ZrTaAl2 [P4/mmm, #123] by PBEsol+SOC => computed band-gap energy 0.00 eV
ScCu2Si2 [I4/mmm] by PBEsol (remark: without LO-TO splitting) => top zone-centre optical mode 521 cm^-1
rock-salt CaTe, under an applied pressure of 6 GPa by PBEsol => cell parameter a 6.058 Å, mass density 5.009 g/cm3, mean NN distance 3.029 Å, d_min(Ca–first shell) 3.029 Å, largest Ca–ligand distance in the first coordination shell 3.029 Å, ΔV/V0 -10.97 %; vs measured: CaTe (B1, Fm-3m) at ambient pressure: density = 4.33 g/cm³; CaTe (rock-salt, Fm-3m) at ambient pressure: a = 6.34 Å (298 K)
TiSiC2 [R3m, #160], biaxially strained by +0.75% in the (0001) plane by r2SCAN => total energy per atom referenced to zero strain 1.330 meV atom⁻¹, average in-plane stress (tensile positive) 3.033 GPa
A15 V3Au by PBEsol (remark: without LO-TO splitting) => top zone-centre optical mode 238 cm^-1
RuMg [P-6m2] by PBEsol => volume 15.0 A^3/atom
ScAlN2 [P-4m2, #115] by PBE => effective mass of electrons 0.66 m₀
TaRuNiAl [P4mm, #99] by PBEsol => ΔEf -0.45 eV/atom